Simulation summary

rhombohedral Ti2Hf2MoC5 in R-3m, rhombohedral, Sc atom occupying a Hf lattice site, 1 in 8 | DFT (r2SCAN) | substitution energy 0.41 eV
tetragonal ZrMnPt2 in I4/mmm, tetragonal, Al atom occupying a Pt lattice site, 1 in 16 | MACE-MPA-0 (machine-learned potential) | substitution energy 0.86 eV